Calculated properties

YAgAl₄Ge₂ (R3̄m), (112̄0) surface, 4.2 Å film by PBEsol -> computed band gap 0.00 eV
PdCuIn₄ (I422), neutral interstitial nitrogen atom (Nᵢ), 24-atom cell by r²SCAN+SOC (remark: doubtful) -> density of states within about 0.4 eV of the Fermi level 0.321 states/eV per atom
pyrochlore Tl₂Pt₂O₇, indium dopant on a thallium site (InTl), 1 in 8 by r²SCAN -> lattice constant a 10.16 Å, mean distance from the doped site to its 8 nearest neighbours 2.334 Å, change in volume per atom -0.704 %
Cu₃AsSe₄ (I4̄2m), rhodium dopant on a copper site (RhCu) (site 1 of 2), 1 in 12 by HSE06 (remark: doubtful: it includes the strain energy of another functional's geometry) -> substitution energy 0.88 eV
MoReS4, neutral Mo vacancy (site 1 of 2) in a sheet, 36-atom cell, from the pure elements by PBEsol (remark: doubtful: a missing or small moment may come from starting with too little spin, or none) -> formation energy 4.67 eV
Sn₂GeSi₃N₈ (Cc) by WC (remark: doubtful: it includes the strain energy of another functional's geometry) -> formation energy -0.49 eV/atom
YTa₂Ni₉ (R3̄m) by HSE06 -> density of states within about 0.4 eV of the Fermi level 0.605 states/eV per atom
NaLi₂AcP₂ (P3̄m1), neutral lithium antisite on the sodium site (LiNa), 54-atom cell by rev-vdW-DF2 -> computed widest gap near the Fermi level 0.889 eV, computed gap between filled and empty levels 0.889 eV
ScAlO₃, (010) film, about 8 Å thick (on the ordered crystal's own axes), with Ga for the outermost Sc by r²SCAN -> electron affinity 3.22 eV
WMo2Se6 (Cm), sheet, 1 layer by rev-vdW-DF2 -> ionization potential 5.47 eV
Pt₄AuCu (P4/mmm), neutral vacancy on the copper sublattice (VCu), 24-atom cell by r²SCAN -> density of states within about 0.4 eV of the Fermi level 1.080 states/eV per atom
Mo₄MnB₂Si (Fmmm) by r²SCAN (remark: not the ground state) -> density of states within about 0.4 eV of the Fermi level 0.520 states/eV per atom, spin polarisation near the Fermi level 18.62 %, largest spin moment on one atom 2.656 μB
MgLaRu₂Ge₂ (P4mm) by MS1 -> density of states within about 0.4 eV of the Fermi level 0.400 states/eV per atom
CsRb₄I₅ (Immm), (001) surface, 13.0 Å film by PBEsol -> electron affinity 1.74 eV
La₂Zn₄GaAl₃ (C222), hafnium dopant on a lanthanum site (HfLa), 1 in 6 by HSE06 (remark: doubtful) -> substitution energy 2.40 eV
Au₂AgZn (P4/mmm) by PET-OMat-S (machine-learned potential) -> lowest optical phonon at the zone centre (negative if imaginary) 56.31 cm⁻¹
SrHN (Cmcm), (001) surface, 8.1 Å film by optB88-vdW -> ionization potential 2.85 eV
Ag₃Br₂Cl₂ (P1̄) by vdW-DF2 -> volume 27.4 Å³/atom
Heusler YAu2In (Fm-3m), (110) surface, 4.9 Å film by r²SCAN -> mean distance to the nearest neighbour 2.908 Å, distance between the film's outermost nuclei 2.836 Å, shortest distance between two atoms 2.868 Å
CsInF₃ (R3̄), neutral interstitial helium atom (Heᵢ), 30-atom cell by HSE06 -> computed widest gap near the Fermi level 4.093 eV, computed gap between filled and empty levels 4.093 eV
Hf₂Zr₃Se₇Te₃ (P1), arsenic dopant on a selenium site (AsSe) (site 4 of 7), 1 in 14 by r²SCAN+D3(BJ) -> substitution energy 1.84 eV
InSbTe₃ (Pnma), sheet, 3 layers by r²SCAN+rVV10+SOC -> electron affinity 4.45 eV
TiNbZn₂ (P4/mmm) by LDA -> density of states within about 0.4 eV of the Fermi level 0.748 states/eV per atom
Au₄In₅Sn₃ (I4̄2m) by HSE12s -> density of states within about 0.4 eV of the Fermi level 0.295 states/eV per atom
Hf₂Ta₃Sb₄ (Cm) by r²SCAN -> computed band gap 0.00 eV
YNbO₄ (P2/c), (010) surface, 5.4 Å film by EV93 -> ionization potential 6.53 eV
ZrP₂O₆F₂ (P3̄m1) by vdW-DF2 (remark: doubtful: it relaxed to a cell whose proportions differ from the given one's by over 8%) -> electron effective mass 1.05 m_e
La2ZnVO6 (R-3) by r²SCAN -> largest spin moment on one atom 0.834 μB
ZrPtSSe3 (Cm) by LDA+SOC -> computed smallest direct gap 0.553 eV
Sc2ZnAl2 (P4/mbm), (100) surface, 13.1 Å film by HSE06 -> work function 3.50 eV
Sc₅BiSe₄ (Immm), neutral vacancy on the scandium sublattice (VSc) (site 2 of 3), 30-atom cell by LDA -> density of states within about 0.4 eV of the Fermi level 0.533 states/eV per atom
Rb2Mn3Se4 (Ibam), neutral Se vacancy, 36-atom cell, from the pure elements by PBEsol (remark: not the ground state) -> formation energy 3.14 eV